Calculated properties

- a-InGaZnO₄ (low density, 5.53 g/cc), O atom (of a hydroxyl; neighbours In at 2.26 Å (which has 6 O), In at 2.30 Å (6 O), In at 2.46 Å (6 O); H at 0.970 Å; 0.97 Å from the defect) at interstitial H (charge -1; as a hydroxyl; nearest metals In at 2.5 Å, In at 2.7 Å, Zn at 2.7 Å, In at 2.7 Å and In at 2.9 Å): HSE06 on r2SCAN geometries (remark: such values missed their lab check; a learned potential made the glass; metals trap two of the electrons, and in HSE06 such forms are almost never as stable as charge +1; includes a lasting rearrangement of the glass; the sign means little, as η is near 1) nuclear quadrupole coupling constant C_Q of ¹⁷O -6.01 MHz, quadrupole asymmetry parameter η 0.92